When the (10-10) facet of PdNiF₆ (R-3, #148) (7.1 Å thick film) is calculated with BEEF-vdW, the work function is 7.94 eV. When a (10-10) film of Sc₃RhNi₂Sn₃ (around 13 Å in thickness, indices relative to the ordered structure's axes) is calculated with DFT-HSE06, the work function is 3.72 eV. When a sheet of Sb3Se4 (R-3m) (2 layers) is calculated with MS0, the work function is 4.56 eV. We ran optB88-vdW on the (010) facet of Pd₆Ag₅Bi (Cmmm, #65) (18.7 Å thick film) and found that its work function is 4.94 eV. When the (010) facet of Nb₂IrPdSi₂ (Pmc2₁, #26) (7.3 Å thick film) is calculated with DFT-HSE06, the work function is 4.56 eV. We ran DFT-HSE06 on the (101) surface of Ta4RhCo (P4/mcc) (5.8 Å film) and found that its work function is 4.18 eV. When the (100) facet of CoPtPdNi (I-4m2, #119) (3.8 Å thick film) is calculated with BLYP, the work function is 4.79 eV. When the (100) facet of Fe₈Co₂Si (C2/m, #12) (13.7 Å thick film) is calculated with DFT-HSE06, the work function is 4.13 eV. We ran DFT-r2SCAN on a (101) film of Nb₂Co (roughly 10 angstroms thick) and found that its work function is 4.09 eV. We ran DFT-PBEsol on the (001) surface of Ni8InSn2 (Immm) (16.4 Å film) and found that its work function is 4.71 eV. When a (100) film of MgPtIn (roughly 14 angstroms thick) is calculated with DFT-r2SCAN, the work function is 3.95 eV. When the (100) surface of Pt4CuAl3 (Fmmm) (9.9 Å film) is calculated with DFT-r2SCAN, the work function is 4.93 eV. We ran DFT-HSE06 on the (110) facet of MgY₂Ag (P4/mmm, #123) (10.4 Å thick film) and found that its work function is 3.59 eV. We ran r²SCAN+rVV10 on a sheet of NbW₄S₈Se₂ (Cm, #8) (2-layer) and found that its work function is 5.80 eV. We ran OFR2 on the (001) surface of IrGeSe (P21) (14.2 Å film) and found that its work function is 4.67 eV. When the (10-10) facet of Ta₂AgAl₃ (P6₃/mmc, #194) (13.4 Å thick film) is calculated with SOGGA, the work function is 4.26 eV. When the (0001) facet of BaPb₃ (R-3m, #166) (22.9 Å thick film) is calculated with DFT-HSE06, the work function is 3.07 eV. When the (100) facet of Nb₅Fe (Cmmm, #65) (4.5 Å thick film) is calculated with DFT-r2SCAN, the work function is 4.29 eV. We ran BEEF-vdW on the (10-11) facet of Y₄Rh₂Au (R-3m, #166) (4.1 Å thick film) and found that its work function is 2.61 eV. We ran r²SCAN+rVV10 on the (100) surface of LaNiGeN (P4/nmm) (3.8 Å film) and found that its work function is 2.97 eV. We ran DFT-r2SCAN on a sheet of In₈S₁₁Br (remark: doubtful) and found that its work function is 4.25 eV. We ran r²SCAN+D3(BJ)-ATM on the (110) facet of Mg₅Pd₄Sn (P4/mmm, #123) (4.4 Å thick film) and found that its work function is 3.97 eV. When the (010) facet of SrRhBi (P2₁/m, #11) (6.8 Å thick film) is calculated with optB88-vdW, the work function is 3.09 eV. We ran r²SCAN+rVV10 on the (001) surface of ScCo4Sn2Ge4 (I-42m) (4.1 Å film) and found that its work function is 5.02 eV. We ran DFT (LDA) on a (11-20) film of Sc₂AsSe (thickness ≈ 10 Å, indexed as {110} in the underlying cubic cell) and found that its work function is 3.64 eV. We ran rVV10 on the (110) facet of Au₂AgZn (P4/mmm, #123) (10.4 Å thick film) (remark: doubtful) and found that its work function is 4.80 eV. We ran EV93 on a (001) film of NbNi₂ (around 11 Å in thickness, indices relative to the ordered structure's axes) and found that its work function is 4.03 eV. We ran DFT-HSE06 on the (10-10) facet of Li₂IrSi₃ (P6₃/mmc, #194) (12.9 Å thick film) and found that its work function is 3.71 eV. We ran r²SCAN+SOC on the (110) facet of MgRuRhSi (F-43m, #216) (12.6 Å thick film) and found that its work function is 4.35 eV. We ran DFT-PBEsol on the (100) facet of LaNi₂SbN (Cmcm, #63) (5.6 Å thick film) and found that its work function is 4.12 eV. When the (001) facet of TaAlB (Cmcm, #63) (6.2 Å thick film) is calculated with DFT-PBEsol, the work function is 4.25 eV. When the (001) surface of HfPtPd2 (Cmcm) (4.6 Å film) is calculated with r²SCAN+SOC, the work function is 4.92 eV.